sublimation Al2(C5H10N)2(Me)4(s) → Al2(C5H10N)2(Me)4(g) (C5H10N has SMILES [NH-]C1CCCC1), molecular crystal, P41212, Z = 4 (primitive cell) by rev-vdW-DF2 (remark: this method missed its lab check on differences between like compounds; this functional's sublimation energies depend on the pseudopotentials) => static sublimation energy without vibrational contributions 126.6 kJ mol⁻¹, heat of sublimation at 298 K 123.5 kJ mol⁻¹, cohesive energy of the crystal relative to unrelaxed molecules 130.3 kJ mol⁻¹, negative of the intramolecular strain energy in the crystal -3.7 kJ mol⁻¹
solid Ir(C8H13O3)3 (C8H13O3 has SMILES CC([O-])=CC(=O)OC(C)(C)C), molecular solid in P21/c, primitive cell of 4 formula units, assumed to pack like the corresponding iron compound by PBE0-D4//rev-vdW-DF2 (remark: the same calculation in rev-vdW-DF2 missed its lab check on differences between like compounds) => static sublimation energy without vibrational contributions 134.8 kJ mol⁻¹, Δ_subH at 298 K (approximated by static Δ_subE − 2RT) 129.8 kJ mol⁻¹, dispersion component (D4) of the static energy of sublimation 171.6 kJ mol⁻¹
solid CuTi2(OiPr)9Cl, molecular crystal, space group P-1, 2 formula units per primitive cell by r²SCAN+rVV10//rev-vdW-DF2 (remark: the same calculation in rev-vdW-DF2 missed its lab check on differences between like compounds) => static sublimation energy without vibrational contributions 176.3 kJ mol⁻¹, Δ_subH at 298 K (approximated by static Δ_subE − 2RT) 171.3 kJ mol⁻¹
the sublimation Fe2(hmds)2(NHtBu)2(s) → Fe2(hmds)2(NHtBu)2(g), molecular crystal, space group P21/c, 2 formula units per primitive cell, an ordered model of a disordered crystal by r²SCAN-D4//rev-vdW-DF2 (remark: the same calculation in rev-vdW-DF2 missed its lab check on differences between like compounds; the crystal's bond lengths may be wrong, to judge by measurements) => static sublimation energy without vibrational contributions 126.2 kJ mol⁻¹, Δ_subH at 298 K (approximated by static Δ_subE − 2RT) 121.2 kJ mol⁻¹, dispersion component (D4) of the static energy of sublimation 96.2 kJ mol⁻¹
solid Pt(C12H27O4Si)(cod)(Me) (C12H27O4Si has SMILES CC(C)(C)O[Si]([O-])(OC(C)(C)C)OC(C)(C)C), molecular solid, P21/c, 4 f.u. per primitive cell by r²SCAN-D4//rev-vdW-DF2 (remark: the same calculation in rev-vdW-DF2 missed its lab check on differences between like compounds) => static sublimation energy without vibrational contributions 122.0 kJ mol⁻¹, Δ_subH at 298 K (approximated by static Δ_subE − 2RT) 117.0 kJ mol⁻¹, dispersion component (D4) of the static energy of sublimation 88.4 kJ mol⁻¹
sublimation 1/2 Li2(C10H18N3)2(s) → LiC10H18N3(g) (C10H18N3 has SMILES CN(C)Cc1ccc(CN(C)C)[n-]1), molecular solid, P21/c, 4 f.u. per primitive cell by r²SCAN+rVV10//rev-vdW-DF2 (remark: the same calculation in rev-vdW-DF2 missed its lab check on differences between like compounds) => static sublimation energy without vibrational contributions 203.2 kJ mol⁻¹, Δ_subH at 298 K (approximated by static Δ_subE − 2RT) 198.2 kJ mol⁻¹
solid Zn(C17H32N3)2 (C17H32N3 has SMILES CCN(CC)C(=NC1CCCCC1)[N-]C1CCCCC1), molecular solid, P21/c, 4 f.u. per primitive cell by r²SCAN+rVV10//rev-vdW-DF2 (remark: the same calculation in rev-vdW-DF2 missed its lab check on differences between like compounds) => static sublimation energy without vibrational contributions 205.5 kJ mol⁻¹, Δ_subH at 298 K (approximated by static Δ_subE − 2RT) 200.5 kJ mol⁻¹
solid Cd(C12H28NP2Te2)2 (C12H28NP2Te2 has SMILES CC(C)P(=[Te])(N=P([Te-])(C(C)C)C(C)C)C(C)C), molecular solid, P-1, 4 f.u. per primitive cell by r²SCAN-D4//rev-vdW-DF2 (remark: the same calculation in rev-vdW-DF2 missed its lab check on differences between like compounds) => static sublimation energy without vibrational contributions 189.7 kJ mol⁻¹, Δ_subH at 298 K (approximated by static Δ_subE − 2RT) 184.7 kJ mol⁻¹, dispersion component (D4) of the static energy of sublimation 129.4 kJ mol⁻¹
solid Pb(C14H24P)2 (C14H24P has SMILES Cc1c(C(C)(C)C)[p-]c(C(C)(C)C)c1C), molecular solid, P21/c, 4 f.u. per primitive cell by PBE0-D4//rev-vdW-DF2 (remark: the same calculation in rev-vdW-DF2 missed its lab check on differences between like compounds) => static sublimation energy without vibrational contributions 129.2 kJ mol⁻¹, Δ_subH at 298 K (approximated by static Δ_subE − 2RT) 124.2 kJ mol⁻¹, dispersion component (D4) of the static energy of sublimation 160.0 kJ mol⁻¹
solid C9H19BN2 (SMILES [BH3-]c1n(C(C)C)cc[n+]1C(C)C), molecular solid, P21/c, 4 f.u. per primitive cell by r²SCAN+rVV10//rev-vdW-DF2 (remark: the same calculation in rev-vdW-DF2 missed its lab check on differences between like compounds) => static sublimation energy without vibrational contributions 116.7 kJ mol⁻¹, heat of sublimation at 298 K 110.3 kJ mol⁻¹
OsF6(cr), molecular solid, space group: Pnma, formula units per primitive cell: 4 by r²SCAN-D4//rev-vdW-DF2 (remark: the same calculation in rev-vdW-DF2 missed its lab check on differences between like compounds; the crystal's electronic state is unsure; a free molecule's electronic state is unsure) => static sublimation energy without vibrational contributions 45.1 kJ mol⁻¹, heat of sublimation at 298 K 39.3 kJ mol⁻¹, dispersion component (D4) of the static energy of sublimation 22.0 kJ mol⁻¹
solid Hf(C6H6NO)2(OtBu)2 (C6H6NO has SMILES [O-]Cc1ccccn1), molecular solid in P21/c, primitive cell of 8 formula units, assumed to pack like the corresponding titanium compound by r²SCAN-D4//rev-vdW-DF2 (remark: the same calculation in rev-vdW-DF2 missed its lab check on differences between like compounds) => static sublimation energy without vibrational contributions 144.3 kJ mol⁻¹, Δ_subH at 298 K (approximated by static Δ_subE − 2RT) 139.4 kJ mol⁻¹, dispersion component (D4) of the static energy of sublimation 83.5 kJ mol⁻¹
solid Fe(C9H12Br)2 (C9H12Br has SMILES CC(C)(C)[c-]1ccc(Br)c1), molecular solid, P21/c, 4 f.u. per primitive cell by r²SCAN-D4//rev-vdW-DF2 (remark: the same calculation in rev-vdW-DF2 missed its lab check on differences between like compounds) => static sublimation energy without vibrational contributions 104.0 kJ mol⁻¹, Δ_subH at 298 K (approximated by static Δ_subE − 2RT) 99.0 kJ mol⁻¹, dispersion component (D4) of the static energy of sublimation 71.5 kJ mol⁻¹
sublimation 1/4 Zn4(C5H9O2)4(Et)4(s) → ZnC7H14O2(g) (C5H9O2 has SMILES [O-]CC1CCCO1), molecular solid, I41/a, 2 f.u. per primitive cell by rev-vdW-DF2 (remark: this method missed its lab check on differences between like compounds; this functional's sublimation energies depend on the pseudopotentials) => static sublimation energy without vibrational contributions 131.8 kJ mol⁻¹, heat of sublimation at 298 K 128.8 kJ mol⁻¹
the sublimation Mg2(C8H11N2)2(tBu)2(s) → Mg2(C8H11N2)2(tBu)2(g) (C8H11N2 has SMILES CC(C)N=Cc1ccc[n-]1), molecular crystal, space group P-1, 1 formula unit per primitive cell by PBE0-D4//rev-vdW-DF2 (remark: the same calculation in rev-vdW-DF2 missed its lab check on differences between like compounds) => static sublimation energy without vibrational contributions 143.9 kJ mol⁻¹, heat of sublimation at 298 K 139.4 kJ mol⁻¹, dispersion component (D4) of the static energy of sublimation 150.2 kJ mol⁻¹
solid Al2Mg(acac)4(OiPr)4, molecular crystal, space group Ccce, 2 formula units per primitive cell by r²SCAN+rVV10//rev-vdW-DF2 (remark: the same calculation in rev-vdW-DF2 missed its lab check on differences between like compounds) => static sublimation energy without vibrational contributions 197.1 kJ mol⁻¹, heat of sublimation at 298 K 194.7 kJ mol⁻¹
solid Fe(C5H7O3)3 (C5H7O3 has SMILES COC(=O)C=C(C)[O-]), molecular solid in P-1, primitive cell of 2 formula units, assumed to pack like the corresponding aluminum compound by r²SCAN-D4//rev-vdW-DF2 (remark: the same calculation in rev-vdW-DF2 missed its lab check on differences between like compounds) => static sublimation energy without vibrational contributions 133.0 kJ mol⁻¹, heat of sublimation at 298 K 128.4 kJ mol⁻¹, dispersion component (D4) of the static energy of sublimation 76.0 kJ mol⁻¹
solid Cr(py)(CO)3, molecular solid, P21/c, 4 f.u. per primitive cell by r²SCAN-D4//rev-vdW-DF2 (remark: the same calculation in rev-vdW-DF2 missed its lab check on differences between like compounds) => static sublimation energy without vibrational contributions 100.1 kJ mol⁻¹, heat of sublimation at 298 K 93.7 kJ mol⁻¹, dispersion component (D4) of the static energy of sublimation 48.6 kJ mol⁻¹
solid Fe(C7H8BO2)(C5H5) (C7H8BO2 has SMILES c1cc[c-](B2OCCO2)c1), molecular crystal, P212121, Z = 4 (primitive cell) by PBE0-D4//rev-vdW-DF2 (remark: the same calculation in rev-vdW-DF2 missed its lab check on differences between like compounds) => static sublimation energy without vibrational contributions 101.1 kJ mol⁻¹, heat of sublimation at 298 K 95.0 kJ mol⁻¹, dispersion component (D4) of the static energy of sublimation 103.0 kJ mol⁻¹
the sublimation Mn2(C8H20O4Sb)4(s) → Mn2(C8H20O4Sb)4(g), molecular crystal, space group P-1, 1 formula unit per primitive cell by r²SCAN-D4//rev-vdW-DF2 (remark: the same calculation in rev-vdW-DF2 missed its lab check on differences between like compounds) => static sublimation energy without vibrational contributions 232.4 kJ mol⁻¹, Δ_subH at 298 K (approximated by static Δ_subE − 2RT) 227.5 kJ mol⁻¹, dispersion component (D4) of the static energy of sublimation 157.6 kJ mol⁻¹
solid C18H45B3N6 (SMILES CC(C)N(B1NB(N(C(C)C)C(C)C)NB(N(C(C)C)C(C)C)N1)C(C)C), molecular crystal, space group Cc, 2 formula units per primitive cell by rev-vdW-DF2 (remark: this method missed its lab check on differences between like compounds; this functional's sublimation energies depend on the pseudopotentials) => static sublimation energy without vibrational contributions 140.9 kJ mol⁻¹, heat of sublimation at 298 K 138.6 kJ mol⁻¹, cohesive energy of the crystal relative to unrelaxed molecules 146.0 kJ mol⁻¹, negative of the intramolecular strain energy in the crystal -5.1 kJ mol⁻¹
HgI2 sublimation, layer lattice, sp. gr. P42/nmc, primitive-cell Z = 2 by PBE0-D4//rev-vdW-DF2 (remark: the same calculation in rev-vdW-DF2 missed its lab check on differences between like compounds; the volume may be wrong, to judge by measurements) => static sublimation energy without vibrational contributions 101.1 kJ mol⁻¹, heat of sublimation at 298 K 97.4 kJ mol⁻¹, dispersion component (D4) of the static energy of sublimation 78.6 kJ mol⁻¹
solid Lu(C11H24N3)(C5H5)2 (C11H24N3 has SMILES CC(C)[N-]C(=NC(C)(C)C)NC(C)C), molecular crystal, space group Pbca, 8 formula units per primitive cell, hypothetical packing copied from the Yb analogue by PBE0-D4//rev-vdW-DF2 (remark: the same calculation in rev-vdW-DF2 missed its lab check on differences between like compounds) => static sublimation energy without vibrational contributions 114.6 kJ mol⁻¹, Δ_subH at 298 K (approximated by static Δ_subE − 2RT) 109.7 kJ mol⁻¹, dispersion component (D4) of the static energy of sublimation 125.6 kJ mol⁻¹
solid Hf(C5H9N2)4 (C5H9N2 has SMILES CC(=N)C=C(C)[NH-]), molecular solid in P21/c, primitive cell of 8 formula units, assumed to pack like the corresponding zirconium compound by PBE0-D4//rev-vdW-DF2 (remark: the same calculation in rev-vdW-DF2 missed its lab check on differences between like compounds) => static sublimation energy without vibrational contributions 143.3 kJ mol⁻¹, Δ_subH at 298 K (approximated by static Δ_subE − 2RT) 138.3 kJ mol⁻¹, dispersion component (D4) of the static energy of sublimation 164.8 kJ mol⁻¹